DFT results

## MgCdHgTe$_{3}$ [Cm, no. 8]
PET-OMAD-S (machine-learned potential) results
volume per atom: 34.1 Å³ per atom

## V2SSe2Te [P3m1]
TM results
remark: doubtful: it includes the strain energy of another functional's geometry
enthalpy of formation: -0.71 eV per atom